At the HSE level, Rb$_2$IBrF$_2$ in Cmcm shows a formation enthalpy of -1.88 eV/atom.
According to MS-B86bl, HfZr2Au in P4/mmm has a formation enthalpy of -0.37 eV/atom.
According to BEEF-vdW, Zr$_6$C in P-31m has a formation enthalpy of -0.22 eV/atom.
According to HSE, MgZr$_3$ in Pmmn (remark: doubtful: it includes the strain energy of another functional's geometry) has a formation enthalpy of 0.07 eV/atom.
According to r²SCAN, WMoSiN in Pmm2 has a formation enthalpy of -0.12 eV/atom.
At the OFR2 level, ZrVGe in P4/nmm shows a formation enthalpy of -0.72 eV/atom.
According to PET-MAD-S 1.6 (machine-learned potential), InAl2AsPSb in C2 has a formation enthalpy of -0.42 eV/atom.
At the BEEF-vdW level, BaRhAu$_2$ in R-3m shows a formation enthalpy of -0.37 eV/atom.